Task: estimate the r²SCAN+rVV10 result for RbNaLaBr<sub>5</sub> [C2/c, monoclinic].
Answer: number of electrons in occupied 4p states per Rb atom 6.0, mean energy of the filled rubidium 4p states measured from the valence band edge -9.01 eV, number of electrons in occupied 5d states per La atom 1.6, number of electrons in occupied 4f states per La atom 0.2, mean energy of the filled lanthanum 4f states measured from the valence band edge -0.66 eV and number of electrons in occupied 4p states per Br atom 5.5

Task: estimate the r2SCAN result for K2HgSn [Cmcm].
Answer: number of electrons in occupied 3p states per K atom 6.0, mean energy of the filled potassium 3p states measured from the valence band edge -15.45 eV, number of electrons in occupied 5d states per Hg atom 9.9, mean energy of the filled mercury 5d states measured from the valence band edge -7.47 eV, number of electrons in occupied 5s states per Sn atom 1.7 and mean energy of the filled tin 5s states measured from the valence band edge -6.55 eV

Task: estimate the r²SCAN+rVV10 result for K<sub>2</sub>PdBr<sub>2</sub>Cl<sub>4</sub> [I4/mmm, tetragonal].
Answer: number of electrons in occupied 3p states per Cl atom 5.4 and mean energy of the filled chlorine 3p states measured from the valence band edge -1.90 eV

Q: What does r2SCAN give for CeBiNpN2 [I4mm]?
A: The number of electrons in occupied 2p states per N atom is 3.6 and the N 2p-band center vs. E<sub>F</sub> (occupied states) is -3.31 eV.

Q: What does r²SCAN+rVV10 give for Nb<sub>2</sub>Te<sub>6</sub>I [P2<sub>1</sub>/c, monoclinic]?
A: The number of electrons in occupied 4d states per Nb atom is 4.3, the mean energy of the filled niobium 4d states measured from the valence band edge is -2.29 eV, the number of electrons in occupied 5s states per Te atom is 1.8, the mean energy of the filled tellurium 5s states measured from the valence band edge is -11.11 eV, the number of electrons in occupied 5p states per Te atom is 4.1 and the mean energy of the filled tellurium 5p states measured from the valence band edge is -2.82 eV.

Q: What does r2SCAN give for HfNb<sub>3</sub>Co<sub>8</sub> [R3m, rhombohedral]?
A: The number of electrons in occupied 5d states per Hf atom is 3.2, the Hf 5d-band center vs. E<sub>F</sub> (occupied states) is -2.76 eV, the number of electrons in occupied 4d states per Nb atom is 4.4, the Nb 4d-band center vs. E<sub>F</sub> (occupied states) is -2.41 eV, the number of electrons in occupied 3d states per Co atom is 7.7 and the Co 3d-band center vs. E<sub>F</sub> (occupied states) is -2.65 eV.

Task: estimate the r2SCAN result for ordered RuSb<sub>1.5</sub>As<sub>0.5</sub> [Pm, monoclinic].
Answer: number of electrons in occupied 4d states per Ru atom 7.5, mean energy of the filled ruthenium 4d states measured from the valence band edge -2.39 eV, number of electrons in occupied 5s states per Sb atom 1.6, mean energy of the filled antimony 5s states measured from the valence band edge -9.44 eV, number of electrons in occupied 5p states per Sb atom 3.2 and mean energy of the filled antimony 5p states measured from the valence band edge -3.33 eV

Task: estimate the r2SCAN result for La<sub>5</sub>Au<sub>2</sub>Sn [I4/mcm, tetragonal].
Answer: number of electrons in occupied 5s states per Sn atom 1.4, Sn 5s-band center vs. E<sub>F</sub> (occupied states) -7.13 eV, number of electrons in occupied 5p states per Sn atom 3.0 and Sn 5p-band center vs. E<sub>F</sub> (occupied states) -1.78 eV

Task: estimate the r2SCAN result for Hf6Fe5Ga [Immm].
Answer: number of electrons in occupied 5d states per Hf atom 3.1, Hf 5d-band center vs. E<sub>F</sub> (occupied states) -2.25 eV, number of electrons in occupied 3d states per Fe atom 6.9, Fe 3d-band center vs. E<sub>F</sub> (occupied states) -1.62 eV, number of electrons in occupied 4s states per Ga atom 1.1 and Ga 4s-band center vs. E<sub>F</sub> (occupied states) -7.23 eV

Task: estimate the r2SCAN result for La<sub>2</sub>Pt<sub>3</sub>AgSn<sub>4</sub> [P-4m2, tetragonal].
Answer: number of electrons in occupied 5d states per La atom 2.1, La 5d-band center vs. E<sub>F</sub> (occupied states) -2.30 eV, number of electrons in occupied 4f states per La atom 0.2, La 4f-band center vs. E<sub>F</sub> (occupied states) -1.70 eV, number of electrons in occupied 5d states per Pt atom 9.0 and Pt 5d-band center vs. E<sub>F</sub> (occupied states) -3.56 eV

Task: estimate the r2SCAN result for Sr<sub>2</sub>Pt<sub>4</sub>CuSb<sub>3</sub> [P-4m2, tetragonal].
Answer: number of electrons in occupied 5d states per Pt atom 9.2, Pt 5d-band center vs. E<sub>F</sub> (occupied states) -3.46 eV, number of electrons in occupied 3d states per Cu atom 9.8, Cu 3d-band center vs. E<sub>F</sub> (occupied states) -2.28 eV, number of electrons in occupied 5s states per Sb atom 1.7 and Sb 5s-band center vs. E<sub>F</sub> (occupied states) -10.22 eV

Q: What does r2SCAN give for Ba<sub>4</sub>Sr<sub>15</sub>La [P4/mmm, tetragonal]?
A: The number of electrons in occupied 5p states per Ba atom is 6.0, the Ba 5p-band center vs. E<sub>F</sub> (occupied states) is -14.66 eV, the number of electrons in occupied 5d states per La atom is 2.8, the La 5d-band center vs. E<sub>F</sub> (occupied states) is -0.61 eV and the number of electrons in occupied 4f states per La atom is 0.030.

Task: estimate the r2SCAN result for Na<sub>4</sub>Ga<sub>3</sub>Ge<sub>3</sub>O<sub>12</sub>Br [P-43n, cubic].
Answer: number of electrons in occupied 4s states per Ga atom 0.5, mean energy of the filled gallium 4s states measured from the valence band edge -5.45 eV, number of electrons in occupied 4p states per Ga atom 0.8, mean energy of the filled gallium 4p states measured from the valence band edge -2.89 eV, number of electrons in occupied 4s states per Ge atom 0.5 and mean energy of the filled germanium 4s states measured from the valence band edge -6.57 eV

Q: What does r²SCAN+rVV10 give for La<sub>5</sub>As<sub>4</sub>S [Immm, orthorhombic]?
A: The number of electrons in occupied 5d states per La atom is 1.9, the number of electrons in occupied 4f states per La atom is 0.2, the La 4f-band center vs. E<sub>F</sub> (occupied states) is -2.07 eV, the number of electrons in occupied 4s states per As atom is 1.5, the As 4s-band center vs. E<sub>F</sub> (occupied states) is -10.25 eV and the number of electrons in occupied 4p states per As atom is 3.8.

Q: What does r2SCAN give for LaZnGa2Al [I-4m2]?
A: The number of electrons in occupied 4s states per Ga atom is 1.1, the Ga 4s-band center vs. E<sub>F</sub> (occupied states) is -7.37 eV, the number of electrons in occupied 4p states per Ga atom is 2.5, the Ga 4p-band center vs. E<sub>F</sub> (occupied states) is -3.27 eV, the number of electrons in occupied 3p states per Al atom is 2.1 and the Al 3p-band center vs. E<sub>F</sub> (occupied states) is -4.03 eV.

Q: What does r2SCAN give for Y6Ag5Ga [Cmmm]?
A: The number of electrons in occupied 4p states per Ga atom is 2.7 and the Ga 4p-band center vs. E<sub>F</sub> (occupied states) is -1.83 eV.

Q: What does r2SCAN give for BaAgSn<sub>2</sub> [Cmcm, orthorhombic]?
A: The number of electrons in occupied 5p states per Ba atom is 6.0, the Ba 5p-band center vs. E<sub>F</sub> (occupied states) is -13.81 eV, the number of electrons in occupied 4d states per Ag atom is 9.8, the Ag 4d-band center vs. E<sub>F</sub> (occupied states) is -5.08 eV, the number of electrons in occupied 5s states per Sn atom is 1.6 and the Sn 5s-band center vs. E<sub>F</sub> (occupied states) is -7.20 eV.

Task: estimate the r2SCAN result for MgNi<sub>3</sub>Rh<sub>3</sub>P<sub>4</sub> [P-6m2, hexagonal].
Answer: number of electrons in occupied 3d states per Ni atom 8.9, Ni 3d-band center vs. E<sub>F</sub> (occupied states) -2.52 eV, number of electrons in occupied 4d states per Rh atom 8.2, Rh 4d-band center vs. E<sub>F</sub> (occupied states) -3.46 eV, number of electrons in occupied 3p states per P atom 3.7 and P 3p-band center vs. E<sub>F</sub> (occupied states) -5.37 eV

Task: estimate the r2SCAN result for Ta<sub>2</sub>NbO<sub>6</sub> [P4<sub>2</sub>/mnm, tetragonal].
Answer: number of electrons in occupied 5d states per Ta atom 2.5, mean energy of the filled tantalum 5d states measured from the valence band edge -6.16 eV, number of electrons in occupied 4d states per Nb atom 3.2, mean energy of the filled niobium 4d states measured from the valence band edge -3.63 eV, number of electrons in occupied 2p states per O atom 4.9 and mean energy of the filled oxygen 2p states measured from the valence band edge -5.86 eV

Task: estimate the r2SCAN result for Cu<sub>2</sub>(SO<sub>4</sub>)<sub>3</sub> [C2/c, monoclinic].
Answer: number of electrons in occupied 3d states per Cu atom 9.1, mean energy of the filled copper 3d states measured from the valence band edge -2.18 eV, number of electrons in occupied 3p states per S atom 1.2, mean energy of the filled sulfur 3p states measured from the valence band edge -6.04 eV, number of electrons in occupied 2p states per O atom 4.8 and mean energy of the filled oxygen 2p states measured from the valence band edge -2.99 eV

Q: What does r2SCAN give for K2PtPaO6 [Fm-3m]?
A: The number of electrons in occupied 3p states per K atom is 6.0, the K 3p-band center vs. E<sub>F</sub> (occupied states) is -11.88 eV, the number of electrons in occupied 5d states per Pt atom is 7.3, the Pt 5d-band center vs. E<sub>F</sub> (occupied states) is -4.27 eV, the number of electrons in occupied 6d states per Pa atom is 1.8 and the Pa 6d-band center vs. E<sub>F</sub> (occupied states) is -3.34 eV.

Task: estimate the r2SCAN result for Ni<sub>2</sub>PtZn<sub>2</sub> [C2/m, monoclinic].
Answer: number of electrons in occupied 3d states per Ni atom 9.0, Ni 3d-band center vs. E<sub>F</sub> (occupied states) -1.51 eV, number of electrons in occupied 5d states per Pt atom 9.3, Pt 5d-band center vs. E<sub>F</sub> (occupied states) -3.69 eV, number of electrons in occupied 3d states per Zn atom 10 and Zn 3d-band center vs. E<sub>F</sub> (occupied states) -7.54 eV

Q: What does r2SCAN give for Sr<sub>4</sub>Zn<sub>3</sub>Si<sub>5</sub> [P-6m2, hexagonal]?
A: The number of electrons in occupied 3d states per Zn atom is 10, the Zn 3d-band center vs. E<sub>F</sub> (occupied states) is -7.54 eV, the number of electrons in occupied 3p states per Si atom is 3.8 and the Si 3p-band center vs. E<sub>F</sub> (occupied states) is -2.44 eV.

Q: What does r2SCAN give for La<sub>2</sub>Pd<sub>4</sub>Zn<sub>3</sub> [Cmce, orthorhombic]?
A: The number of electrons in occupied 5d states per La atom is 2.3, the La 5d-band center vs. E<sub>F</sub> (occupied states) is -2.68 eV, the number of electrons in occupied 4f states per La atom is 0.2, the La 4f-band center vs. E<sub>F</sub> (occupied states) is -2.37 eV, the number of electrons in occupied 4d states per Pd atom is 9.4 and the Pd 4d-band center vs. E<sub>F</sub> (occupied states) is -3.34 eV.